Computed values

| Compound | Space group | System | Theory | Remark | Result |
|---|---|---|---|---|---|
| SiC | F-43m | Ta on Si's site at the Si core of the 90° Shockley partial, Burgers vector 1/6⟨112⟩, line along ⟨110⟩, glide plane (111), core structure: glide set, with the double-period reconstruction, one defect per 12.3 Å of line | r²SCAN | this method missed its lab check in Si | binding energy to the dislocation in charge state +1 (positive = attractive) 0.90 eV |
| GaAs | F-43m | Be on Ga's site at the Ga core of the Lomer edge dislocation, Burgers vector 1/2⟨110⟩, line along ⟨110⟩, glide plane (001), core structure: 5/7 ring, one defect per 16.0 Å of line | HSE06 on r²SCAN geometries | the same calculation in r2SCAN missed its lab check in Si; may be much too strong, as the cell's other dislocations add to the shear; includes the potential of a charged line, which depends on the cell; the crystal between the cell's cores is strongly sheared | defect–dislocation interaction energy, attraction counted as positive, Fermi energy 0.28 eV above the valence band edge 0.48 eV; defect–dislocation interaction energy, attraction counted as positive, Fermi energy 0.69 eV above the valence band edge -0.06 eV |